At the r2SCAN level, Si in place of Hf at the (110) twin boundary in m-HfO₂ (substituting on the most compressed Hf site, charge 0, one solute atom per 1.15 nm²) (remark: not checked against measurements) shows a segregation energy from a substitutional site in bulk HfO2 (negative if bound) of -1.20 eV.